Q: What does r2SCAN+rVV10 give for a wurtzite-type AlN(0001) capacitor with Ti-terminated TiN(111) electrodes at zero bias (8 cation planes thick, rock-salt TiN strained to fit the film, abrupt single-domain model, with 2/3 N added for each outermost cation at its top interface, polarized toward the top interface, at the interface that the polarization points away from) (remark: not checked against measurements)?
A: The distance from the film's outermost cations to the electrode's first plane is 2.62 Å, the buckling of the electrode's first plane is 0.01 Å, the Bader charge of the nearer half of the electrode is 5.30 e/nm², the mean Bader charge of the film's outermost N is -2.27 e and the greatest height of the film's N beyond its outermost cations is 0.59 Å.

Task: estimate the r2SCAN+rVV10 result for a shorted capacitor of wurtzite AlN (0001) between Pt(111) electrodes (8 cation planes thick, fcc Pt strained to fit the film, abrupt single-domain model, with 1/3 N removed for each outermost cation at its top interface, polarized away from the top interface, at the interface that the polarization points away from) (remark: not checked against measurements; an electrode reconstructed).
Answer: distance from the film's outermost cations to the electrode's first plane 2.39 Å, buckling of the electrode's first plane 1.40 Å, Bader charge of the nearer half of the electrode -5.35 e/nm², mean Bader charge of the film's outermost N -1.98 e and greatest height of the film's N beyond its outermost cations 0.42 Å

Q: What does r2SCAN+rVV10 give for a slab of Pca2_1 Hf₀.₅Zr₀.₅O₂(111) in contact on both sides with the (111) surface of short-circuited rhodium electrodes (10 cation planes thick, ordered alloy, fcc Rh strained to fit the film, abrupt single-domain model, polarization counted from cubic fluorite, at the interface that the polarization points toward) (remark: not checked against measurements)?
A: The distance from the film's outermost cations to the electrode's first plane is 2.74 Å, the buckling of the electrode's first plane is 0.19 Å, the Bader charge of the nearer half of the electrode is -1.13 e/nm², the mean Bader charge of the film's outermost O is -1.25 e and the greatest height of the film's O beyond its outermost cations is 0.78 Å.

Task: estimate the r2SCAN+rVV10 result for a short-circuited bottom SrRuO₃(001) (SrO-terminated) / tetragonal P4mm PbTiO₃(001) / top Al(001) capacitor (17 cation planes thick, ending in TiO2, cubic perovskite SrRuO3 and fcc Al strained to fit the film, abrupt single-domain model, polarized away from the top interface, at the interface that the polarization points toward) (remark: not checked against measurements; an electrode reconstructed).
Answer: distance from the film's outermost cations to the electrode's first plane 1.94 Å, buckling of the electrode's first plane 0.30 Å, Bader charge of the nearer half of the electrode -0.59 e/nm², mean Bader charge of the film's outermost O -1.29 e and greatest height of the film's O beyond its outermost cations -0.21 Å